DFT results

compound, symmetry, method, result, experiment
TbMnN2, P4/mmm, r²SCAN, crystallographic density Dx 8.36 g/cm^3; E_hull (compound itself excluded from the hull) 84 meV per atom; D(EF) 0.23 per eV per atom, -
InGaN2, Pna21, LDA, crystallographic density Dx 6.85 g/cm^3, -
Be2MgCl6, C2/c, r2SCAN+rVV10, crystallographic density Dx 2.33 g/cm^3; atomization energy per atom 3.78 eV/atom, -
Sc2Cs3Cl9, R-3c, r2SCAN+rVV10, crystallographic density Dx 3.28 g/cm^3; E_hull (compound itself excluded from the hull) -47 meV per atom; atomization energy per atom 4.16 eV/atom, -
LiLaPo2, P3m1, r2SCAN+rVV10, crystallographic density Dx 6.39 g/cm^3; atomization energy per atom 3.98 eV/atom, -
Ga3Ni4Si, R3, r²SCAN, crystallographic density Dx 8.22 g/cm^3; E_hull (compound itself excluded from the hull) 36 meV per atom; atomization energy per atom 4.40 eV/atom; D(EF) 0.24 per eV per atom, -
Zn2TiO4, P4122, r²SCAN, crystallographic density Dx 5.34 g/cm^3; E_hull (compound itself excluded from the hull) 12 meV per atom; atomization energy per atom 5.07 eV/atom, "Zn2TiO4 (spinel, Fd-3m): density = 5.12 g/cm³"
AlZnYC2, P3m1, r²SCAN, crystallographic density Dx 5.30 g/cm^3; E_hull (compound itself excluded from the hull) 150 meV per atom; atomization energy per atom 5.14 eV/atom, -
Li2ZrTeO6, R3, r²SCAN, crystallographic density Dx 5.09 g/cm^3; atomization energy per atom 5.12 eV/atom, -
Sc3YGe4, Pmm2, r²SCAN, crystallographic density Dx 5.33 g/cm^3; E_hull (compound itself excluded from the hull) 24 meV per atom; atomization energy per atom 4.86 eV/atom; D(EF) 0.47 per eV per atom, -
InCsSiF6, F-43m, r2SCAN+rVV10, crystallographic density Dx 4.10 g/cm^3; E_hull (compound itself excluded from the hull) 22 meV per atom; atomization energy per atom 4.61 eV/atom, -
GaTeI, Pnnm, r2SCAN+rVV10, crystallographic density Dx 5.18 g/cm^3; E_hull (compound itself excluded from the hull) -29 meV per atom; atomization energy per atom 2.81 eV/atom, GaTeI (phase not stated): density = 4.75 g/cm³
Rh3Ac4, I-43d, r²SCAN, crystallographic density Dx 9.98 g/cm^3; E_hull (compound itself excluded from the hull) 20 meV per atom; atomization energy per atom 5.01 eV/atom; D(EF) 0.67 per eV per atom, -
Co2AsS3, P2_1, PBEsol, crystallographic density Dx 5.96 g/cm^3; D(EF) 0.68 per eV per atom, -
orthorhombic MnP, Pnma, r²SCAN, crystallographic density Dx 5.78 g/cm^3; E_hull (compound itself excluded from the hull) -54 meV per atom; atomization energy per atom 3.87 eV/atom; D(EF) 0.47 per eV per atom, density = 5.71 g/cm³
LiZnVO4, Pc, r²SCAN, crystallographic density Dx 3.41 g/cm^3; E_hull (compound itself excluded from the hull) 31 meV per atom; atomization energy per atom 5.02 eV/atom, "LiZnVO4 (spinel, Fd-3m): density = 4.34 g/cm³ (high-pressure spinel form, X-ray density)"